{"compound": "Cu4HoNi", "space_group": "Cmmm, No. 65", "method": "r2SCAN, from the optical spectrum", "intraband plasma frequency [eV]": 5.11}
{"compound": "AlIn2P3", "space_group": "I-4m2, No. 119", "method": "perturbation theory (r2SCAN)", "electronic contribution to the dielectric constant as entered in AMSET": 8.7}
{"compound": "cobalt metal(110) surface", "space_group": "Im-3m, No. 229", "method": "r2SCAN", "γ_surf [J m⁻²]": 2.49, "measured": "Co (Fm-3m): mean surface energy 2.282 J/m² (high temperature, near melting point)"}
{"compound": "BaFSbZn", "space_group": "P4/nmm, No. 129", "method": "r2SCAN+rVV10", "ΔHf [eV atom⁻¹]": -2.03}
{"compound": "Cu8LiSc3", "space_group": "R3m, No. 160", "method": "r2SCAN", "shear modulus [GPa]": 44, "Young's modulus of elasticity [GPa]": 117}
{"compound": "Al2Cu3Pd4(105) surface", "space_group": "I4/mmm, No. 139", "method": "PBEsol", "vacuum work function [eV]": 4.76}
{"compound": "chalcopyrite copper aluminium disulphide", "method": "r2SCAN+rVV10", "volumetric mass density [g/cm³]": 3.54, "E_hull (compound itself excluded from the hull) [meV/atom]": -54, "cohesion energy [eV atom⁻¹]": 4.47, "measured": "density 3.47 g/cm³ (chalcopyrite)"}
{"compound": "InNSm3", "space_group": "Pm-3m, No. 221", "method": "r2SCAN", "incompressibility [GPa]": 86}
{"compound": "Al3Mn", "space_group": "Pm-3m, No. 221", "method": "r2SCAN", "total magnetic moment per atom [μ_B/atom]": 0.00}
{"compound": "Ba6Mo3O14", "space_group": "P3", "method": "r2SCANh", "ΔHf [eV atom⁻¹]": -2.68}
{"compound": "In2Mg2SSe4", "space_group": "P-3m1, No. 164", "method": "r2SCAN", "ion-clamped dielectric constant (r²SCAN)": 5.84}
{"compound": "SrPbO2", "space_group": "P21/m", "system": "temperature: 300", "method": "HSE06+D3", "lattice thermal conductivity along the most conductive direction at 300 K from the Boltzmann transport equation with HSE06 [W m-1 K-1]": 8.19, "average lattice thermal conductivity without isotope scattering at 300 K from the Boltzmann transport equation using HSE06 [W m-1 K-1]": 4.55, "relative contribution of four-phonon processes to the scattering of heat-carrying modes at 300 K, from the Boltzmann transport equation with HSE06 [%]": 4.9, "phonon mean-free-path at a normalised accumulated thermal conductivity of 0.5 at 300 K (Peierls–Boltzmann equation, HSE06) [nm]": 22.4, "300 K lattice thermal conductivity (LTC) along a from the Peierls–Boltzmann equation using HSE06 [W m-1 K-1]": 4.00, "BTE-calculated LTC along the b axis at 300 K using HSE06 [W m-1 K-1]": 8.19}